When MgMnO(PO4) (Cc) is calculated with r²SCAN+U and HSE06, the elastic tensor component C44 is 58.0 GPa, the elastic tensor component C55 is 64.9 GPa, the elastic tensor component C66 is 63.5 GPa, the elastic tensor component C15 is 18.3 GPa, the elastic tensor component C25 is 32.5 GPa and the elastic tensor component C35 is -17.2 GPa.
We ran DFT-r2SCAN on Ag4ZrS4 (#121) and found that its elastic tensor component C11 is 88.6 GPa, its elastic tensor component C12 is 43.1 GPa, its elastic tensor component C13 is 38.6 GPa, its elastic tensor component C33 is 44.8 GPa, its elastic tensor component C44 is 9.5 GPa and its elastic tensor component C66 is 29.1 GPa.
When FeSb3(PO4)6 (R3) is calculated with r²SCAN+U and HSE06, the elastic tensor component C11 is 134 GPa, the elastic tensor component C12 is 19.8 GPa, the elastic tensor component C13 is 53.0 GPa, the elastic tensor component C33 is 117 GPa, the elastic tensor component C44 is 54.3 GPa and the elastic tensor component C14 is -9.3 GPa.
We ran DFT-r2SCAN on SrAl2O(BO3)2 (R32) and found that its elastic tensor component C11 is 189 GPa, its elastic tensor component C12 is 61.7 GPa, its elastic tensor component C13 is 67.2 GPa, its elastic tensor component C33 is 151 GPa, its elastic tensor component C44 is 11.3 GPa and its elastic tensor component C14 is 7.4 GPa.
When Zn4MnTe5 (I-4) is calculated with r²SCAN+rVV10 and PBEsol+U, the elastic tensor component C16 is 7.2 GPa.
We ran DFT-r2SCAN on indium oxyhydroxide (InO(OH)) (#31) and found that its elastic tensor component C11 is 255 GPa, its elastic tensor component C12 is 81.0 GPa, its elastic tensor component C13 is 89.9 GPa, its elastic tensor component C22 is 192 GPa, its elastic tensor component C23 is 94.6 GPa and its elastic tensor component C33 is 225 GPa.
When CsCrP2S7 (#5) is calculated with r²SCAN and HSE06, the elastic tensor component C44 is 1.8 GPa, the elastic tensor component C55 is 7.0 GPa, the elastic tensor component C66 is 22.7 GPa, the elastic tensor component C15 is -0.3 GPa, the elastic tensor component C25 is -2.5 GPa and the elastic tensor component C35 is 0.4 GPa.
When Ca2MoO5 (#5) is calculated with DFT-r2SCAN, the elastic tensor component C46 is -1.6 GPa.
We ran r²SCAN+U and HSE06 on MgZnNiTi3O9 (#143) and found that its elastic tensor component C15 is -0.5 GPa.
We ran DFT-r2SCAN on beta-mercury tetraborate and found that its elastic tensor component C44 is 104 GPa, its elastic tensor component C55 is 63.4 GPa and its elastic tensor component C66 is 44.2 GPa.
We ran DFT-r2SCAN on ordered Cd0.5Zn0.5S (#8) and found that its elastic tensor component C46 is 8.1 GPa.
When Rb2LiVO4 (#36) is calculated with DFT-r2SCAN, the elastic tensor component C11 is 84.6 GPa, the elastic tensor component C12 is 20.6 GPa, the elastic tensor component C13 is 17.8 GPa, the elastic tensor component C22 is 53.5 GPa, the elastic tensor component C23 is 27.7 GPa and the elastic tensor component C33 is 75.4 GPa.
We ran r²SCAN+rVV10 and r²SCAN on C8H4O4Sn (C2) and found that its elastic tensor component C46 is -2.0 GPa.
We ran DFT-r2SCAN on ZnS (P63mc) and found that its elastic tensor component C11 is 130 GPa, its elastic tensor component C12 is 60.5 GPa, its elastic tensor component C13 is 45.4 GPa, its elastic tensor component C33 is 146 GPa and its elastic tensor component C44 is 30.9 GPa.
When SrMg3TiN4 (#8) is calculated with DFT-r2SCAN, the elastic tensor component C46 is 4.0 GPa.
We ran r²SCAN+rVV10 and r²SCAN on Bi2OSe2 (#36) and found that its elastic tensor component C11 is 98.8 GPa, its elastic tensor component C12 is 32.0 GPa, its elastic tensor component C13 is 27.4 GPa, its elastic tensor component C22 is 61.8 GPa, its elastic tensor component C23 is 42.3 GPa and its elastic tensor component C33 is 56.2 GPa.